Compound, Case, Functional, Remark, Result
surface obtained from bare rutile SnO2(110) by removing 0.8 O per nm² and incorporating 2 Cl for every O lost, surface unit cell of 1.29 nm², r²SCAN+rVV10, sensitive to the slab's thickness, highest occupied level of the slab's upper half (relative to vacuum) -7.82 eV; lowest unoccupied level of the slab's upper half (relative to vacuum) -6.54 eV
clean Ru(0001), "reaction Ru(EtCp)2 → C14H17Ru* + H* (by C-H scission; Ru(EtCp)2 = bis(ethylcyclopentadienyl)ruthenium) at a full inhibitor layer of diethyl sulfide (bound by Et2S → C2H5S* + C2H5*; 2.5 per nm²), 1.57 nm² surface unit cell", rev-vdW-DF2//r²SCAN+rVV10, "not checked against measurements; the inhibitors move aside, over an unknown barrier", reaction energy (from the separated reactants to the adsorbed products) 0.54 eV